At the HSE06 level, O_i close to the Si(111)–SiO2 boundary (2.5 Å into the Si from interface 2, bonded to 2 Si at charge 0) (remark: one site in one model) shows a net spin magnetic moment in charge state 0 of 0.00 μ_B, a length of the shortest bond formed by the O atom, with Si, charge state 0 of 1.615 Å and an IAO charge of the O atom, charge state 0 of -0.92 e. At the RPBE-D3(0) on r²SCAN+rVV10 geometries level, one Br atom on free-standing graphene with a divacancy whose 4 rim atoms are replaced by N (where it lands) shows a total magnetization of 1 μ_B.